Simulation summary

Q: What does DFT-r2SCAN give for TiSi3C4 [P-4m2] (at 16 GPa)?
A: The volume is 10.3 Å³/atom.

Task: estimate the DFT-PBEsol result for LaAgGa₂Al [Imm2].
Answer: lowest optical phonon at the zone centre (negative if imaginary) 73.26 cm⁻¹, electron-phonon coupling constant λ 0.282 and electrons' mean free path at 300 K 11.28 nm

Task: estimate the mBJ result for Ba₂SrO₃ [Immm].
Answer: mean electron effective mass 0.60 m_e

Q: What does DFT-PBEsol give for Ga₅P₄As [Imm2]?
A: The bulk modulus is 81 GPa.

Q: What does RPA@r²SCAN give for ScSbO₄ [P2₁/c]?
A: The formation energy is -2.57 eV/atom.

Q: What does DFT-r2SCAN give for Sc₂AlN₃ [C2/m]?
A: The formation energy is -1.85 eV/atom.

Task: estimate the DFT (LDA) result for HfVW2 [Cmmm].
Answer: volume 15.6 Å³/atom

Q: What does r²SCAN+rVV10 give for CdHg3S3Se [R3m]?
A: The formation energy is -0.38 eV/atom.

Task: estimate the DFT-r2SCAN result for Sc2LaBiO6 [Cc].
Answer: static dielectric constant 36.6

Q: What does DFT-r2SCAN give for Sb₄GaNAs₄ [I-4] (remark: without LO-TO splitting)?
A: The highest zone-center phonon frequency is 383 cm-1.

Task: estimate the PET-OMAD-S (machine-learned potential) result for CdAlBiTe [R3m].
Answer: volume 32.9 Å³/atom

Q: What does DFT-PBEsol give for K₂SnGeBr₆ [R3]?
A: The hole mass (harmonic mean over directions) is 0.138 m_e.

Task: estimate the DFT-PBEsol result for V₂Ir₃ [Immm] (12 GPa).
Answer: density of states within about 0.2 eV of the Fermi level 0.947 states/eV per atom

Q: What does optB88-vdW give for Hf2WS3Se3 [P3m1] (remark: doubtful: it includes the strain energy of another functional's geometry)?
A: The formation energy is -1.13 eV/atom.

Task: estimate the r²SCAN+D3(BJ) result for Zr₃SSe₅ [P3m1] (1 GPa) (remark: without LO-TO splitting).
Answer: highest zone-center phonon frequency 320 cm-1

Task: estimate the DFT-r2SCAN result for ZrWSn₂S₈ [C2/m].
Answer: formation energy -0.79 eV/atom

Task: estimate the DFT-r2SCAN result for Cs₂Ge₂O₃ [R-3m].
Answer: lowest optical phonon at the zone centre (negative if imaginary) -46.64 cm⁻¹, mean electronic relative permittivity 4.140 and long-wavelength refractive index (mean over directions) 2.035

Q: What does DFT-HSE06 give for Nb₂TaMo₃ [Cmm2]?
A: The density of states within about 0.2 eV of the Fermi level is 0.630 states/eV per atom.

Task: estimate the LAK result for rhombohedral BiAlO₃.
Answer: theoretical smallest direct gap 3.754 eV

Q: What does DFT-r2SCAN give for InAl₂P₂Sb [P3m1]?
A: The lattice constant a is 4.099 Å, the lattice constant c is 10.24 Å, the density is 3.929 g/cm³, the mean distance to the nearest neighbour is 2.479 Å, the shortest distance from In to its first shell of neighbours is 2.544 Å and the longest distance from In to its first shell of neighbours is 2.699 Å.

Task: estimate the DFT-PBEsol result for Ag₂Ga₂S₃Te [C2] (under biaxial strain of -1.5% in the (010) plane).
Answer: lowest optical phonon at the zone centre (negative if imaginary) 22.15 cm⁻¹

Task: estimate the DFT-r2SCAN result for Mg₂Cd₂SeS₃ [Pmm2].
Answer: density 4.720 g/cm³, mean distance to the nearest neighbour 2.662 Å, lattice constant a 3.820 Å, lattice constant b 5.400 Å, lattice constant c 7.652 Å and mean distance from S to its 6 nearest neighbours 2.694 Å

Q: What does PET-OMAD-S (machine-learned potential) give for SrIn₄Bi₂ [C2/m]?
A: The formation energy is -0.24 eV/atom.

Q: What does DFT-HSE06 give for Mg₂CdZnO₄ [R-3m] (uniaxial strain ∥ [0001]: +1%)?
A: The theoretical smallest direct gap is 3.356 eV.